First-principles data

CsTlCl2 (space group R3m), Cd on the Tl site, 25% Cd substitution by HLE16 → total spin magnetic moment of the cell 1 Bohr magnetons, highest spin moment of any atom 0.399 Bohr magnetons
Sc3AuO (space group I4/mcm), neutral O vacancy, 30-atom supercell, elemental reference states by HSE06 (remark: doubtful: it includes the strain energy of another functional's geometry) → defect formation enthalpy ΔHf 6.7 eV